We ran transition-state theory on optB88-vdW//r²SCAN+rVV10 on the reaction Ru(EtCp)2 → C14H17Ru* + H* (by C-H scission; Ru(EtCp)2 = bis(ethylcyclopentadienyl)ruthenium) at a full inhibitor layer of ethanol (bound by EtOH → C2H5O* + ½ H2; 5.7 per nm²), less one molecule per cell, on Ru (0001), bare (A = 1.57 nm², P = 10 Pa) (remark: not checked against measurements; an unconfirmed saddle; the inhibitors move aside, over an unknown barrier; with estimated vibrations) and found that its Arrhenius activation energy of the reaction from the adsorbed state at 250 °C is 0.85 eV, its log10(k/s⁻¹) from the adsorbed state at 250 °C is 4.7, its log10(k_rev/s⁻¹) at 250 °C is 9.8 and its log10 of the reactive sticking probability at 250 °C is -6.2.